formula  space group  experiment  method  remark  heat of formation [eV/atom]
Pd10Au2In3Bi  Pmmm, #47  -  GGA-PBEsol  -  -0.4
K2AuCoO4  Amm2, #38  -  r²SCAN+rVV10  doubtful: it includes the strain energy of another functional's geometry  -1.2
RbK2V3Cl18  Imm2, #44  -  WC  doubtful: it includes the strain energy of another functional's geometry  -1.4
GeSi3C3Sn  P3m1, #156  -  GGA-PBEsol  -  0.4
TaMoN  P4/nmm, #129  -  optB88-vdW  doubtful: it includes the strain energy of another functional's geometry  -1.0
In3GaTeSe2S  Pm, #6  -  r²SCAN+D3(BJ)  -  -0.6
PdCu2Sn4  R-3m  -  rMS-RPBEl  doubtful: it includes the strain energy of another functional's geometry  -0.2
WMoS2Te2  Pm, #6  -  r²SCAN+rVV10  doubtful: it includes the strain energy of another functional's geometry  -0.5
ScU3Co6Ge2  P3m1, #156  -  r²SCAN  doubtful  -0.3
Ba4Zn2AgAl  Pmm2, #25  -  r²SCAN  -  -0.2
Pb4Sn4Se2Te5S  C2/m, #12  -  GGA-PBEsol  -  -0.4
alpha-ZrSi  Pnma  formation enthalpy -37 kcal/mol (FeB type, 298 K)  DFT-LDA  doubtful: it includes the strain energy of another functional's geometry  -1.0
RuCoGa2  Fm-3m, #225  -  HSE  doubtful: it includes the strain energy of another functional's geometry  -0.3
La2AgP2O  C2/m, #12  -  r²SCAN+D3(BJ)  -  -1.9
TiV2Ir  F-43m, #216  -  r²SCAN+D3(BJ)-ATM+SOC  doubtful: it includes the strain energy of another functional's geometry  -0.6
LaYBiSc3O9  Cm, #8  -  r²SCAN  -  -3.3
K2Cd2STeSe  Cm, #8  -  DFT-LDA  doubtful: it includes the strain energy of another functional's geometry  -0.8
V4AuC3  P63/mmc, #194  -  HSE  -  -0.5
Hf2ZrSnO8  P-42m, #111  -  AM05  -  -3.0
Zn2STe  I-42d  -  GGA-PBEsol  -  -0.6
WCr3Al2C2  P3m1, #156  -  HSE  doubtful: it includes the strain energy of another functional's geometry  0.3
LaFe2PN  Cmcm, #63  -  SevenNet-l3i5 (machine-learned potential)  -  -0.9
TiNi3Si8  R-3m, #166  -  MACE-MPA-0 (machine-learned potential)  -  -0.3
CaY3  P-6m2, #187  -  PET-OMat-S (machine-learned potential)  -  0.0